[PBEsol] intermetallic Li6BaZn2 [P4/mmm]: V/N = 22.0 Å^3/atom
[r²SCAN] ordered PbZr0.5Ti0.5O3 [R3]: V/N = 13.5 Å^3/atom